First-principles data

## HfVO₄(001) surface in P2₁/c, 15.3 Å thin film
r2SCAN meta-GGA results
electron affinity χ: 4.3 eV

## Zn₂CdMn₃Te₆ in P312
DFT-LDA results
remark: not the ground state; doubtful: it includes the strain energy of another functional's geometry
ΔE_mix vs. P312 CdMnTe₂ and P312 ZnMnTe₂: 5.996 meV per atom

## SrCu₂Sb₂(100) surface in P4/nmm, 9.2 Å thin film
DFT (PBE) results
work function Φ: 4.0 eV

## β-thorium(IV) chloride, neutral Cl vacancy, Cl-rich environment, 30 atoms per supercell
DFT (PBEsol) results
ΔE_f: 3.6 eV

## rock-salt HgS in Fm-3m
SCAN results
remark: doubtful
electronic DOS in a window of about ±0.4 eV centered on the Fermi energy: 0.338 states/eV per atom

## bcc wolfram(111) surface, 6.4 Å thin film
revPBE results
remark: doubtful: it includes the strain energy of another functional's geometry
surface energy γ: 3.6 J/m2
experimental value: W (Im-3m): mean surface energy 2.8 J/m² (crystal-vapor)

## ZrGeO4 in I41/a, (001) surface, 5.3 Å film
optB88-vdW results
IP: 7.4 eV

## fcc gold(001) surface, 6.2 Å thin film
DFT (PBEsol) results
electronic DOS in a window of about ±0.2 eV centered on the Fermi energy: 0.348 states/eV per atom

## perovskite barium tin oxide, neutral O self-interstitial, supercell size: 40 atoms
HSE06@PBE results
calculated maximum gap around the Fermi energy: 2.297 eV
calculated ε(lowest unoccupied) − ε(highest occupied): 2.297 eV
experimental value: undoped BaSnO3 (perovskite, Pm-3m): band gap 3.1 eV

## NbW2MoS8 in P3m1
r2SCAN+D3(BJ) results
electronic DOS in a window of about ±0.4 eV centered on the Fermi energy: 0.195 states/eV per atom

## wurtzite mercuric selenide(112̄0) surface, 6.5 Å thin film
HSE06 hybrid DFT results
electron affinity χ: 4.2 eV

## GeSiO₄(110) surface in C222₁, 10.1 Å thin film
DFT (PBE) results
electron affinity χ: 4.5 eV

## HfTiTa2Si8 in Cm
revPBE results
remark: doubtful: it includes the strain energy of another functional's geometry
ΔE_mix vs. C2/m TiTaSi₄ and C2/m HfTaSi₄: 1.800 meV per atom

## MnP-type nickel monosilicide(100) surface in Pnma, 10.4 Å thin film
DFT (PBE) results
surface energy γ: 2.1 J/m2

## In₄GaAs₅ in Cm, neutral As on the In site (site 2 of 2), supercell size: 30 atoms
DFT (PBE) results
mean radial displacement of the defect's first coordination shell (positive outward): -0.025 Å
largest atomic shift in the host crystal: 0.034 Å

## InCu3O2 in R-3m
MACE-MPA-0 (machine-learned potential) results
remark: doubtful: it relaxed to a cell whose proportions differ from the given one's by over 8%
elastic constant C11: 59.43 GPa
elastic constant C12: 50.16 GPa
elastic constant C13: 29.74 GPa
elastic constant C33: 43.28 GPa
elastic constant C44: -4.96 GPa

## KAuO₂ (potassium aurate(III)) in P2₁/c
SevenNet-l3i5+D3(BJ) (machine-learned potential) results
VRH shear modulus G: 21.39 GPa
Hill-averaged Young's modulus: 57.14 GPa
max. Γ phonon freq. (computed cell): 528.8 cm^-1
Poisson's ratio from the Hill-averaged bulk and shear moduli: 0.336
polycrystalline P-wave velocity: 3.544 km s⁻¹
transverse sound velocity v_t of the polycrystalline aggregate: 1.762 km s⁻¹

## YInN2 in P4/nmm, (100) surface, 6.9 Å film
HSE06@PBE results
calculated VBM–CBM gap: 1.1 eV

## CoWP(001) surface in Pnma, 13.4 Å thin film
r2SCAN meta-GGA results
remark: doubtful: the average over energy may be far from the value at the Fermi level itself, and can even change the other way
electronic DOS in a window of about ±0.2 eV centered on the Fermi energy: 0.623 states/eV per atom

## ScInN₂ in P4/mmm
HSE06 hybrid DFT results
calculated VBM–CBM gap: 1.7 eV

## Li₄SrN₂(110) surface in I4₁/amd, 5.3 Å thin film
DFT (PBEsol) results
work function Φ: 2.3 eV

## beta-trisilicon tetranitride(0001) surface, 5.8 Å thin film
BLYP results
electron affinity χ: 3.5 eV
experimental value: Si3N4 (amorphous): electron affinity 2.1 eV

## InGaNSb in P3m1
MACE-MPA-0 (machine-learned potential) results
remark: without LO-TO splitting
highest phonon wavenumber at q = 0 (without LO–TO splitting): 457 cm^-1

## CuZnSSe in P3m1
PET-OMat-S (machine-learned potential) results
bulk modulus B: 67 GPa